DFT results

At the r²SCAN+rVV10 level, MoW2Te2Se4 [#187] shows an average electron effective mass of 0.50 m₀.
According to r²SCAN, Cu6Ni6Sr [#71] has a volume per atom of 12.6 Å³ per atom.